Calculated properties

1. FeB2 (Pnma), at 20 GPa: HSE06 calculated VBM–CBM gap 1.22 eV
2. Sr6SnSiO2 (Fm-3m): HSE06 calculated VBM–CBM gap 0.22 eV
3. RbLiZnF6 (P312), on the lattice of RbLiHgF6: r²SCAN (remark: without LO-TO splitting) highest phonon wavenumber at q = 0 (without LO–TO splitting) 466 cm⁻¹
4. MoTiSe4 (P-6m2): PBEsol (remark: doubtful: it includes the strain energy of another functional's geometry) E_form -0.82 eV/atom
5. tetragonal LaCo2BGe (No. 107): MACE-MPA-0 (machine-learned potential) E_form -0.47 eV/atom
6. cubic W3Rh (No. 221): MS0 electronic DOS in a window of about ±0.2 eV centered on the Fermi energy 0.928 states/eV per atom, mean Fermi velocity ⟨vF⟩ 6.095 10⁵ m/s
7. orthorhombic MoNAs (No. 36): r2SCAN+rVV10 cell volume per atom 12.5 Å³/atom
8. Mg8Te7O (P3m1): r²SCAN CBM effective mass 0.24 mₑ
9. trigonal TiCo2P2 (No. 164): HSE06 calculated VBM–CBM gap 0.00 eV
10. RuMnTe4 (P2/m): rVV10 minimum optical phonon frequency ω_min at the Γ point (imaginary modes negative) 34.99 cm⁻¹
11. tetragonal La2BiSb (No. 123): TM cell volume per atom 34.8 Å³/atom
12. rhombohedral La2PTe (No. 166), at the lattice parameters of La2AsTe: PBEsol electrical resistivity at 300 K 30.1 μΩ·cm
13. cubic TiAl3, +3% [110]/[001] shear strain: r²SCAN calculated VBM–CBM gap 0.00 eV [observed: unstrained TiAl3 (phase not stated): band gap = 0 eV (metallic, no gap)]
14. tetragonal ZnAl2SnN4 (No. 82): MS0 calculated VBM–CBM gap 2.02 eV
15. trigonal HgZn7S6Te2 (No. 156): EV93 (remark: doubtful) average electronic part of the relative permittivity 6.381, polarization-averaged long-wavelength refractive index 2.526
16. tetragonal Ti3IrCo2 (No. 123): PBEsol net spin moment 0.24 μB per atom
17. tetragonal ScHfAl (No. 129): LDA electronic DOS in a window of about ±0.2 eV centered on the Fermi energy 0.957 states/eV per atom
18. rhombohedral In3GaAlN5 (No. 160), +3% (10-10) biaxial strain: PBEsol (remark: without LO-TO splitting) highest phonon wavenumber at q = 0 (without LO–TO splitting) 710 cm⁻¹
19. trigonal WMo3S6Te2 (No. 156), +2.4% (0001) biaxial strain: r2SCAN+rVV10 minimum optical phonon frequency ω_min at the Γ point (imaginary modes negative) 17.19 cm⁻¹
20. cubic CaCd3O4 (No. 221): optB86b-vdW cell volume per atom 13.4 Å³/atom
21. monoclinic LiNb3O8 (No. 8): SevenNet-0 (machine-learned potential) compression modulus 99 GPa
22. cubic NaKInGaF6 (No. 216): PBEsol average electronic part of the relative permittivity 2.754, polarization-averaged long-wavelength refractive index 1.660, optical birefringence (extraordinary minus ordinary) 0.000
23. trigonal SnGe12Si3 (No. 156): HISS calculated VBM–CBM gap 0.47 eV
24. monoclinic SrCaPtAu (No. 5): r2SCAN+D3(BJ) electronic DOS in a window of about ±0.4 eV centered on the Fermi energy 0.359 states/eV per atom
25. rhombohedral YInS2 (No. 166): PBEsol E_form -1.44 eV/atom
26. monoclinic RbKAuP (No. 11): HSE06 lattice constant a 6.206 angstrom, cell parameter along the b axis 6.375 angstrom, c-axis length 6.396 angstrom, volumetric mass density 4.838 g/cm3, average nearest-neighbor distance 2.903 angstrom, interaxial angle β in the conventional cell 107.0 degrees
27. rhombohedral InAl4N2As3 (No. 160), at the lattice parameters of InGa4N2As3: TASK electronic DOS in a window of about ±0.2 eV centered on the Fermi energy 0.058 states/eV per atom
28. cubic Pd7Cu (No. 225): PET-OMat-S (machine-learned potential) compression modulus 150 GPa
29. trigonal Ga5In3P8 (No. 156): EV93 reciprocal of the direction-averaged inverse hole effective mass 0.356 mₑ
30. Sn5Ge4C3 (Cm): PBEsol cell volume per atom 20.2 Å³/atom
31. trigonal MgGeN2 (No. 156): r²SCAN C33 293.9 GPa, C44 61.37 GPa, Poisson's ratio (Voigt–Reuss–Hill average) 0.269, aggregate compressional wave velocity VP 7.606 km/s, transverse sound velocity vt of the polycrystalline aggregate 4.273 km/s, θD from elastic constants 619.5 K
32. monoclinic HfTiTe6 (No. 6): HSE06+D3(BJ) E_form -0.69 eV/atom